Simulation summary

HSE06 gives AuPd$_{2}$RhSc$_{4}$(10$\bar{1}$0) in R$\bar{3}$m, no. 166 (film 6.7 angstroms in thickness) a density of states within about 0.2 eV of the Fermi level of 0.542 states/eV per atom.
GAM predicts that Al$_{2}$Ga$_{2}$Rh$_{3}$(0001) in R$\bar{3}$m, no. 166 (film 6.7 angstroms in thickness) has a density of states within about 0.2 eV of the Fermi level of 0.553 states/eV per atom.